PBEsol ΔSCF on r2SCAN+rVV10 geometries gives a C atom (bonded to 3 H and C) of intact adsorbed SiMe3(OEt) on OH-terminated m-HfO2(-111) (terminal OH: 2.3 nm⁻², bridging OH: 2.3 nm⁻²) (at a coverage of 0.76/nm²) (remark: its lab check passed, but had no case like this) a BE(C 1s) relative to E_vac of the surface prior to adsorption (single-line experimental calibration) of 290.22 eV.

HSE06 ΔSCF on r2SCAN+rVV10 geometries gives a C atom (in C6H19HfN4; bonded to 3 H and N; one of 2 alike) of the adsorbed product of the step O-Hf(NEtMe)3* + N2H4 → O-Hf(NEtMe)2(NHNH2)* + HNEtMe (earlier: Hf(NEtMe)4 binds at O-H and loses NEtMe as HNEtMe) on α-cristobalite SiO2(101) slab with single (Q3) silanols at a coverage of 4.9 nm⁻² (at a coverage of 0.61/nm²) (remark: its lab check passed, but had no case like this; the product may have lower forms) a BE(C 1s) relative to E_vac of the surface prior to adsorption (single-line experimental calibration) of 290.90 eV.

RPBE ΔSCF on r2SCAN+rVV10 geometries predicts that a C atom (bonded to 3 H and C) of intact adsorbed SiMe3(OEt) on Ru(0001) (clean surface) (at a coverage of 0.99/nm²) (remark: its lab check passed, but had no case like this; at best metastable, as a reacted form is lower) has a C 1s core-electron binding energy (CEBE) from EF on a scale anchored to one measured line of 284.75 eV.

r2SCAN ΔSCF on r2SCAN+rVV10 geometries predicts that a C atom (bonded to H and 2 C, and to Mo of the surface) of intact adsorbed (benzene)(1,3-cyclohexadiene)ruthenium on Mo(110)-(2×1) with 0.5 ML of O in threefold hollow sites (at a coverage of 0.89/nm²) (remark: its lab check passed, but had no case like this; partly dissociated, with a bond stretched by over 18%; at best metastable, as a reacted form is lower) has a C 1s core-electron binding energy (CEBE) from EF on a scale anchored to one measured line of 283.92 eV.